Relaxed structures from a DFT study of the reaction Al(CH3)2Cl* → Al(CH3)Cl* + CH3* on Al-terminated Al3Ti(110) precovered with 15.0 F per nm²

They can include metastable forms and reference structures, such as a clean host or a free molecule. Learned potentials proposed many of the starting structures, and made any amorphous part.

A slab (Al66F21Ti18), relaxed in rev-vdW-DF2 with the first 48 atoms held:
105
Lattice="10.842 0 0 -2.7105 12.9145 0 0 0 27.5" pbc="T T F"
Al 1.355 2.152 6
Al 4.066 2.152 6
Al 6.776 2.152 6
Al 9.487 2.152 6
Al -1.355 6.457 6
Al 1.355 6.457 6
Al 4.066 6.457 6
Al 6.776 6.457 6
Al -1.355 10.762 6
Al 1.355 10.762 6
Al 4.066 10.762 6
Al 6.776 10.762 6
Al 0 0 7.355
Ti 2.711 0 7.355
Al 5.421 0 7.355
Ti 8.132 0 7.355
Ti 0 4.305 7.355
Al 2.71 4.305 7.355
Ti 5.421 4.305 7.355
Al 8.132 4.305 7.355
Al 0 8.61 7.355
Ti 2.711 8.61 7.355
Al 5.421 8.61 7.355
Ti 8.131 8.61 7.355
Al 1.355 2.152 8.71
Al 4.066 2.152 8.71
Al 6.776 2.152 8.71
Al 9.487 2.152 8.71
Al -1.355 6.457 8.71
Al 1.355 6.457 8.71
Al 4.066 6.457 8.71
Al 6.776 6.457 8.71
Al -1.355 10.762 8.71
Al 1.355 10.762 8.71
Al 4.066 10.762 8.71
Al 6.776 10.762 8.71
Ti 0 0 10.066
Al 2.711 0 10.066
Ti 5.421 0 10.066
Al 8.132 0 10.066
Al 0 4.305 10.066
Ti 2.71 4.305 10.066
Al 5.421 4.305 10.066
Ti 8.132 4.305 10.066
Ti 0 8.61 10.066
Al 2.711 8.61 10.066
Ti 5.421 8.61 10.066
Al 8.131 8.61 10.066
Al 9.54 2.144 11.427
Al 4.075 2.169 11.397
Al 9.472 6.432 11.396
Al 1.359 6.468 11.445
Al 4.102 10.741 11.423
Al 1.386 10.821 11.449
Al 6.804 2.118 11.454
Al 1.419 2.195 11.469
Al 4.077 6.453 11.522
Al 6.779 6.475 11.545
Al -1.344 10.732 11.484
Al 6.769 10.729 11.473
Al 5.409 0.019 12.702
Ti 8.264 0.057 12.687
Ti 5.512 4.234 12.691
Ti -0.046 4.269 12.71
Al 0.127 8.563 12.688
Al 5.385 8.577 12.722
Ti 8.097 8.64 12.723
Al -2.629 12.795 12.702
Ti -0.027 12.861 12.714
Al 8.137 4.21 12.754
Al 2.837 4.322 12.781
Ti 2.73 8.667 12.772
F -1.145 8.104 14.05
F 3.906 12.439 14.057
F 4.443 0.753 14.197
Al 1.333 1.937 14.159
Al -1.213 6.171 14.238
Al 1.109 10.576 14.199
F 1.833 4.982 14.305
Al 7.115 10.965 14.276
Al 4.32 2.572 14.378
Al 1.675 6.806 14.441
F 8.648 1.069 14.456
Al 9.53 2.639 14.538
Al 6.373 6.05 14.532
F 7.591 9.298 14.639
Al 3.846 10.537 14.628
Al 3.926 7.899 15.047
Al 6.644 3.489 15.08
F 8.091 6.538 15.109
F 2.73 2.486 15.25
F 5.556 11.019 15.188
Al -0.931 12.064 15.225
F 0.14 6.53 15.437
F 0.061 1.978 15.546
F 2.358 11.166 15.477
F 5.466 7.185 15.632
F -0.161 10.41 15.551
F 8.196 11.549 15.617
F 8.248 3.057 15.819
F 5.455 2.406 15.896
F 2.789 6.806 15.959
F 6.47 4.933 16.105
F 4.019 9.33 16.105
F 2.155 0.05 16.586
